{"formula": "chalcopyrite LiGaTe2", "sg": "I-42d", "case": "germanium-on-gallium substitution (Ge(Ga)), substitution level 1/10", "xc": "SevenNet-0 (machine-learned potential)", "energy of substitution [eV]": 0.79}
{"formula": "trigonal PtSeTe(10-10)", "sg": "P-3m1", "case": "slab thickness = 6.8 Å", "xc": "PBE", "WF [eV]": 4.87}
{"formula": "monoclinic InTaS2Se2", "sg": "Pm", "xc": "PBE+D3(BJ)", "remark": "doubtful: the gap is so narrow that the bands may be crossed or inverted", "computed minimum vertical band gap [eV]": 0.269}
{"formula": "rhombohedral InGaSSe", "sg": "R3m", "case": "2D slab, N = 4 layers", "xc": "PBE+D3(BJ)", "average nearest-neighbour interatomic distance [Å]": 2.512, "distance between the outermost atomic planes [Å]": 29.20, "average spacing between neighboring layers [Å]": 8.053}
{"formula": "monoclinic As2S3", "sg": "C2/m", "xc": "PET-MAD-S 1.6+D3(BJ) (machine-learned potential)", "remark": "doubtful: it relaxed to a cell whose proportions differ from the given one's by over 8%", "largest normal-mode wavenumber at the simulation cell's Brillouin-zone center [cm^-1]": 379.6}
{"formula": "orthorhombic Pb4TeS2Se", "sg": "Pmmm", "xc": "LDA (VWN)", "remark": "doubtful: the gap is so narrow that the bands may be crossed or inverted", "computed bandgap [eV]": 0.08}
{"formula": "monoclinic Hf2TaS5Se", "sg": "Cm", "case": "2D slab, 1L", "xc": "LDA", "remark": "doubtful: it includes the strain energy of another functional's geometry", "formation energy [eV per atom]": -1.39}
{"formula": "cubic Cs2SnI6", "sg": "Fm-3m", "xc": "HSE06+D3(BJ)", "computed bandgap [eV]": 0.71}
{"formula": "B2 NiAl", "sg": "Pm-3m", "xc": "PBEsol", "lattice constant a [Å]": 2.862, "density [g/cc]": 6.069, "average nearest-neighbour interatomic distance [Å]": 2.478, "average bond length from Al to its 8 closest atoms [Å]": 2.478, "lab value": "a = 2.887 Å (B2 (CsCl type), stoichiometric), density = 5.86 g/cm³"}
{"formula": "MgGaN", "sg": "P4/nmm", "xc": "PBE+D3(BJ)", "remark": "doubtful", "DOS within ~0.4 eV of EF [states/eV per atom]": 0.104}
{"formula": "SrGaAl2As", "sg": "P3m1", "xc": "SevenNet-l3i5 (machine-learned potential)", "elastic stiffness coefficient c44 [GPa]": 15.65, "Poisson's ratio (Voigt–Reuss–Hill average)": 0.366, "aggregate compressional wave velocity VP [km s⁻¹]": 4.177, "transverse sound velocity vt of the polycrystalline aggregate [km s⁻¹]": 1.921, "θD from the mean sound velocity [K]": 223.2}
{"formula": "MgCdAl4S8", "sg": "F-43m", "xc": "r2SCAN", "electron effective mass m* [m_e]": 0.42}
{"formula": "Bi3SbSe3Te3", "sg": "Pm", "case": "sheet, 1 layer", "xc": "PBEsol+D3(BJ)", "remark": "doubtful: it includes the strain energy of another functional's geometry", "formation energy [eV per atom]": -0.12}
{"formula": "CdAsO3", "case": "2D slab", "xc": "PBE", "ionisation energy [eV]": 7.28}
{"formula": "Ni", "xc": "MACE-MPA-0 (machine-learned potential)", "bulk modulus [GPa]": 216, "lab value": "bulk modulus = 186 GPa (300 K)"}
{"formula": "tetragonal CuCo2S4", "sg": "I41/amd", "case": "silver-on-copper substitution (Ag(Cu)), substitution level 1/4", "xc": "PBEsol", "DOS within ~0.4 eV of EF [states/eV per atom]": 0.462}